First-principles data

Q: What does SevenNet-l3i5 (machine-learned potential) give for a neutral lithium-on-silicon antisite defect in LiAlSi (#129) (relative to the pure elements, supercell of 24 atoms)?
A: The defect formation enthalpy ΔHf is 0.28 eV.

Task: estimate the PET-OMAD-S (machine-learned potential) result for a neutral aluminum-on-gallium antisite defect in GaAl2N3 (#36) (relative to the pure elements, supercell of 48 atoms).
Answer: defect formation enthalpy ΔHf -1.78 eV